Calculated properties

Within HSE06+D3, neutral V_Te in Si1 Te3 Y1 (space group P-31m) is found to have a change in total cell magnetization due to one vacancy of 0.00 μ_B.
Within r2SCAN meta-GGA, Be3 N10 Si5 Zn2 (space group I-4) is found to have a mass density of 4.00 g/cm^3, a decomposition energy ΔE_d (compound minus competing phases) of 48 meV/atom and a cohesive energy per atom of 5.46 eV per atom.
Within r²SCAN+rVV10, O7 Pd1 Pr4 (space group C2/m) is found to have an electron effective mass for density of states calculations of 1.55 m_e, a density of states effective mass of holes m_dh of 5.99 m_e, a smallest vertical gap to the next band up among states near the conduction band edge of 3.42 eV, a minimum directional electron effective mass of 0.20 m_e, an electron effective mass in the heaviest direction of 19.13 m_e and an energy separation between the CBM and the opposite-spin conduction band edge of 0.00 eV.
Ge3 Hf4 Ta1 (space group I4/mcm) was studied in r2SCAN meta-GGA, where its magnetic moment equals 0.00 μB/atom.
Within r2SCAN meta-GGA, TiNb4S4 (space group C2/m) is found to have a rigidity modulus of 74 GPa and a Young modulus of 186 GPa.
Within r2SCAN meta-GGA, Ga6 Os4 Si1 Zn1 (space group P2) is found to have an enthalpy of formation of -0.19 eV per atom.
Within r2SCAN meta-GGA, ScTiC (space group Pmmn) is found to have a V/N of 15.2 Å3/atom.
Within r2SCAN meta-GGA, B1 Ru2 (space group P-3m1) is found to have an enthalpy of formation of 0.10 eV per atom.
the Cr1 O25 Si11(1-10) surface (space group P1) (nonmagnetic calculation) was studied in r2SCAN meta-GGA (remark: may be polar), where its E_surf equals 0.94 J m⁻².
Neutral V_N in Ba7 Cs1 Hf8 N16 (space group Amm2) was studied in r2SCAN meta-GGA, where its change in total cell magnetization due to one vacancy equals 0.98 μ_B.
Within RPBE, the Ge1 Mn4 Si1(001) surface (space group P4mm) (slab: large) is found to have a RPBE adsorption energy of C of 2.36 eV, a RPBE adsorption energy of O of -0.43 eV and a RPBE adsorption energy difference E_ads(C) − E_ads(O) of 2.79 eV.
Ag2 Hg1 S4 Si1 (space group Pc) was studied in r2SCAN meta-GGA, where its calculated band gap E_g equals 1.34 eV.
Within r2SCAN meta-GGA, In17 Mo2 Nb1 O36 Ru1 (space group P1) is found to have a V/N of 12.3 Å3/atom.
Within r2SCAN meta-GGA, Pt4 Sb1 Sn3 (space group P6_3/mmc) is found to have a calculated band gap E_g of 0.00 eV.
Within G₀W₀@r²SCAN (with r²SCAN's spin-orbit coupling added), Hg1 Ra1 Te2 (space group I4/mcm) is found to have a calculated minimum direct band gap (G0W0+SOC) of 1.53 eV and a calculated minimum direct gap minus fundamental gap from G0W0 with spin-orbit coupling of 0.45 eV.
the Ge1 Hf2 Te2(010) surface (space group Pnma) was studied in r²SCAN+D4, where its work function φ equals 4.85 eV.